Simulation summary

transition-state structure for Si diffusing into the Pd(111) slab, 1.7 Si atoms/nm², between its most stable site on the surface and that 2.15 to 4.3 Å deep / rev-vdW-DF2 (remark: the saddle leads to a state with a displaced host atom) / lower frequency of the two Si modes orthogonal to the reaction coordinate in a rigid host: 301 cm^-1 / higher of the two Si vibrational frequencies perpendicular to the path (host atoms fixed): 455 cm^-1